{"compound": "ordered IrSBr0.5Cl0.5", "space_group": "Pmm2", "method": "HSE06 hybrid DFT", "calculated layer band gap [eV]": 1.35}
{"compound": "C4H10N4Na2O7", "space_group": "P-1", "method": "r2SCAN+rVV10", "calculated layer band gap [eV]": 3.18, "calculated layer least direct gap [eV]": 3.18}
{"compound": "F2 O6 P2 Th1", "space_group": "P-3m1", "method": "HSE06 hybrid DFT", "calculated layer band gap [eV]": 7.41}
{"compound": "Ba1 Ir1 La1", "space_group": "R-3m", "method": "r2SCAN+rVV10", "calculated layer band gap [eV]": 0.00}